DFT results

[r2SCAN meta-GGA] Nb₅MoSb₂ (No. 115) (remark: metallic, and in good metals electrons carry most of the heat): bulk over shear modulus = 1.95, longitudinal sound speed = 5.89 km/s, transverse sound speed = 3.25 km/s, mean sound speed = 3.62 km/s, Debye temperature = 411 K, minimum lattice thermal conductivity = 1.0 W/(m K)
[r2SCAN meta-GGA] Sr₂Pt₅Cu₅ (No. 47) (remark: metallic, and in good metals electrons carry most of the heat): bulk over shear modulus = 2.20, longitudinal sound speed = 4.32 km/s, transverse sound speed = 2.30 km/s, mean sound speed = 2.57 km/s, Debye temperature = 297 K, minimum lattice thermal conductivity = 0.75 W/(m K)
[r²SCAN+rVV10] Rb2AgPS4 (P-1): bulk over shear modulus = 2.25, longitudinal sound speed = 3.23 km/s, transverse sound speed = 1.71 km/s, mean sound speed = 1.91 km/s, Debye temperature = 190 K, minimum lattice thermal conductivity = 0.41 W/(m K)
[r2SCAN meta-GGA] Ca2Co5Si4 (Fmmm) (remark: metallic, and in good metals electrons carry most of the heat): bulk over shear modulus = 1.62, longitudinal sound speed = 6.60 km/s, transverse sound speed = 3.84 km/s, mean sound speed = 4.26 km/s, Debye temperature = 518 K, minimum lattice thermal conductivity = 1.3 W/(m K)
[r2SCAN meta-GGA] NaScB₂O₅ (No. 14): bulk over shear modulus = 1.66, longitudinal sound speed = 6.67 km/s, transverse sound speed = 3.86 km/s, mean sound speed = 4.28 km/s, Debye temperature = 574 K, minimum lattice thermal conductivity = 1.6 W/(m K)
[r2SCAN meta-GGA] La₄Cu (No. 87) (remark: metallic, and in good metals electrons carry most of the heat): bulk over shear modulus = 1.74, longitudinal sound speed = 2.88 km/s, transverse sound speed = 1.64 km/s, mean sound speed = 1.82 km/s, Debye temperature = 170 K, minimum lattice thermal conductivity = 0.34 W/(m K)
[r2SCAN meta-GGA] La₃IrC₄ (No. 12) (remark: metallic, and in good metals electrons carry most of the heat): bulk over shear modulus = 2.98, longitudinal sound speed = 4.38 km/s, transverse sound speed = 2.11 km/s, mean sound speed = 2.37 km/s, Debye temperature = 269 K, minimum lattice thermal conductivity = 0.70 W/(m K)
[r2SCAN meta-GGA] Cd3(BO3)2 (Pnnm): bulk over shear modulus = 3.04, longitudinal sound speed = 5.61 km/s, transverse sound speed = 2.68 km/s, mean sound speed = 3.02 km/s, Debye temperature = 395 K, minimum lattice thermal conductivity = 1.2 W/(m K)
[r2SCAN meta-GGA] La3Y5S8 (R-3m) (remark: metallic, and in good metals electrons carry most of the heat): bulk over shear modulus = 2.08, longitudinal sound speed = 5.46 km/s, transverse sound speed = 2.96 km/s, mean sound speed = 3.30 km/s, Debye temperature = 347 K, minimum lattice thermal conductivity = 0.79 W/(m K)
[r2SCAN meta-GGA] LaZn₃N₃ (No. 194): bulk over shear modulus = 1.87, longitudinal sound speed = 5.92 km/s, transverse sound speed = 3.31 km/s, mean sound speed = 3.68 km/s, Debye temperature = 462 K, minimum lattice thermal conductivity = 1.2 W/(m K)
[r²SCAN+U] K2NiF4-type Sr₂VO₄: bulk over shear modulus = 1.76, longitudinal sound speed = 6.64 km/s, transverse sound speed = 3.77 km/s, mean sound speed = 4.20 km/s, Debye temperature = 526 K, minimum lattice thermal conductivity = 1.4 W/(m K)
[r2SCAN meta-GGA] NbV₂Ga₄ (No. 139) (remark: metallic, and in good metals electrons carry most of the heat): bulk over shear modulus = 1.44, longitudinal sound speed = 5.95 km/s, transverse sound speed = 3.57 km/s, mean sound speed = 3.95 km/s, Debye temperature = 477 K, minimum lattice thermal conductivity = 1.2 W/(m K)